crystal	symmetry	system	theory	harmonic mean of the directional hole effective masses [m_e]	energy difference ΔE with respect to the unstrained lattice [meV atom⁻¹]	uniaxial stress (tension positive) [GPa]
Hf4CoIr3Sb4	No. 215	-3% uniaxial strain along [111]	DFT-r2SCAN	0.318	12.79	-6.783